HSE06@PBE run on triclinic Na2BaSnO4 (No. 2) finished: computed bandgap = 3.2 eV